First-principles data

TiCu2 in Cmcm, (001) face, 6.5 Å film
functional: DFT (PBEsol)
electron work function: 4.53 eV

HfZrSe2Te2 in C2/m, two-dimensional crystal, 2 layers
functional: r2SCAN+rVV10
electron work function: 5.01 eV

MnGaGe in P4/nmm, (100) face, 9.9 Å film
functional: r2SCAN meta-GGA
electron work function: 4.53 eV

MnTiS2Br2 in Pmm2, two-dimensional crystal, 1 layer
functional: DFT-LDA
remark: doubtful
electron work function: 6.00 eV